TiNbC [P3m1] by revPBE → average DOS within approximately ±0.2 eV of the Fermi level 1.037 states/eV per atom, average v_F 2.464 10⁵ m/s
CuAl₃ [No. 139] by PBE → average DOS within approximately ±0.2 eV of the Fermi level 0.344 states/eV per atom, average v_F 12.44 10⁵ m/s
W2RuPt [Pmm2] by PBEsol → average DOS within approximately ±0.2 eV of the Fermi level 0.750 states/eV per atom, average v_F 4.319 10⁵ m/s, modulus of rigidity (Hill average) 167.4 GPa, Young's modulus (Voigt–Reuss–Hill average) 429.3 GPa, orientationally averaged unscreened plasma frequency 5.541 eV, orientation-averaged ρλ product 8.333 10⁻¹⁶ Ω m²
rock-salt NbC [No. 225], under uniaxial strain of +0.75% in the [001] direction by PW91 → average DOS within approximately ±0.2 eV of the Fermi level 0.366 states/eV per atom, average v_F 8.090 10⁵ m/s
bcc Nb, under uniaxial strain of -2% in the [110] direction by PBE → average DOS within approximately ±0.2 eV of the Fermi level 1.529 states/eV per atom, average v_F 5.510 10⁵ m/s
InGaPSb [No. 99] by AM05 → average DOS within approximately ±0.2 eV of the Fermi level 0.355 states/eV per atom, average v_F 8.271 10⁵ m/s
SrAl2Si2 [P-3m1] by PBEsol → average DOS within approximately ±0.2 eV of the Fermi level 0.150 states/eV per atom, orientationally averaged unscreened plasma frequency 2.075 eV, Drude ħω_p (ab-plane component) 2.341 eV, Drude plasma energy ħω_p along the c axis 1.398 eV, orientation-averaged ρλ product 58.17 10⁻¹⁶ Ω m², resistivity–mean free path product in the basal plane 48.08 10⁻¹⁶ Ω m²
CaZn2Sb2 [P-3m1] by LDA → average DOS within approximately ±0.2 eV of the Fermi level 0.044 states/eV per atom
A15 Cr₃Si by r2SCAN → average DOS within approximately ±0.2 eV of the Fermi level 0.645 states/eV per atom
Nb3ZrN4 [P-6m2] by optB88-vdW → average DOS within approximately ±0.2 eV of the Fermi level 0.230 states/eV per atom
HfCl₂ [No. 225] by AM05 → average DOS within approximately ±0.2 eV of the Fermi level 1.273 states/eV per atom, average v_F 2.067 10⁵ m/s
AlB2-type TiB₂ [No. 191], +2% biaxial strain parallel to (0001) by WC → average DOS within approximately ±0.2 eV of the Fermi level 0.126 states/eV per atom
B2 VRu [Pm-3m], +1.8% shear strain between [001] and [110] by PBE → average DOS within approximately ±0.2 eV of the Fermi level 1.643 states/eV per atom, average v_F 2.937 10⁵ m/s, strain energy E_s 1.485 meV atom⁻¹, τ 1.929 GPa
AuAg₂In [No. 164] by PBEsol+D3(BJ) → average DOS within approximately ±0.2 eV of the Fermi level 0.290 states/eV per atom, average v_F 10.20 10⁵ m/s
ScC₂ [No. 191], fixed ScB₂ cell by r2SCAN → average DOS within approximately ±0.2 eV of the Fermi level 0.464 states/eV per atom, average v_F 6.298 10⁵ m/s
RuMo [No. 187] by PBEsol → average DOS within approximately ±0.2 eV of the Fermi level 0.892 states/eV per atom, average v_F 5.112 10⁵ m/s, modulus of rigidity (Hill average) 130.2 GPa, Young's modulus (Voigt–Reuss–Hill average) 341.9 GPa, elastic constant C11 473.7 GPa, elastic constant C12 250.7 GPa
alpha-MoB₂ by optB86b-vdW → average DOS within approximately ±0.2 eV of the Fermi level 0.501 states/eV per atom, average v_F 6.315 10⁵ m/s, orientationally averaged unscreened plasma frequency 8.201 eV, Drude ħω_p (ab-plane component) 7.890 eV, Drude plasma energy ħω_p along the c axis 8.790 eV, orientation-averaged ρλ product 5.182 10⁻¹⁶ Ω m²
Au₃Cu [No. 221] by LDA → average DOS within approximately ±0.2 eV of the Fermi level 0.298 states/eV per atom, average v_F 8.166 10⁵ m/s
TiS [No. 187] by PBEsol (remark: doubtful) → average DOS within approximately ±0.2 eV of the Fermi level 0.189 states/eV per atom
ZnAl [No. 227] by r2SCAN (remark: doubtful) → average DOS within approximately ±0.2 eV of the Fermi level 0.339 states/eV per atom
beta-Sn [I41/amd] by PBEsol → average DOS within approximately ±0.2 eV of the Fermi level 0.470 states/eV per atom, average v_F 12.90 10⁵ m/s, orientationally averaged unscreened plasma frequency 9.170 eV, Drude ħω_p (ab-plane component) 9.463 eV, Drude plasma energy ħω_p along the c axis 8.554 eV, orientation-averaged ρλ product 8.213 10⁻¹⁶ Ω m²
TiNb2CN2 [P-6m2] by PBE → average DOS within approximately ±0.2 eV of the Fermi level 0.705 states/eV per atom
LuAuGe [No. 186], under 8 GPa pressure by PBEsol (remark: doubtful) → average DOS within approximately ±0.2 eV of the Fermi level 0.146 states/eV per atom
NbAlN₂ [No. 156] by PBE → average DOS within approximately ±0.2 eV of the Fermi level 0.453 states/eV per atom, average v_F 3.009 10⁵ m/s